Computed values

According to transition-state theory on HSE06-D3(BJ)//r2SCAN+rVV10 with a CCSD(T) cluster correction, the etch step (*Si)(*SiH)2SiF + HF(g) → (*Si)(*SiH)SiF2 + *SiH2 (HF breaking the Si-Si chain bond) on (110)-oriented silicon in which every top surface atom carries one H atom (1.25 nm² supercell) (remark: r2SCAN+rVV10 missed its lab check on barriers) has a common logarithm of the rate in s⁻¹ per empty site for crossing the barrier from the gas at 1 Torr and 25 °C of -28.8, a common logarithm of the rate in s⁻¹ per empty site for crossing the barrier from the gas at 1 Torr and 250 °C of -15.1, a common logarithm of the rate in s⁻¹ per empty site for crossing the barrier from the gas at 1 Torr and 600 °C of -7.8, a log10(k/s⁻¹) for barrier crossing from the adsorbed state at 25 °C of -23.1 and a log10(k/s⁻¹) for barrier crossing from the adsorbed state at 250 °C of -8.1. According to transition-state theory on HSE06-D3(BJ)//r2SCAN+rVV10 with a ωB97M-V cluster correction, the etch step (*O)3SiH + HF(g) → (*O)2SiHF + *OH (HF breaking the Si-O back bond) on α-cristobalite SiO2(101) with 4.9 Si-H per nm² (1.63 nm² supercell) (remark: r2SCAN+rVV10 missed its lab check on barriers) has a common logarithm of the rate in s⁻¹ per empty site for crossing the barrier from the gas at 1 Torr and 25 °C of -13.0, a common logarithm of the rate in s⁻¹ per empty site for crossing the barrier from the gas at 1 Torr and 250 °C of -6.3, a common logarithm of the rate in s⁻¹ per empty site for crossing the barrier from the gas at 1 Torr and 600 °C of -2.7, a log10(k/s⁻¹) for barrier crossing from the adsorbed state at 25 °C of -7.5 and a log10(k/s⁻¹) for barrier crossing from the adsorbed state at 250 °C of 0.7.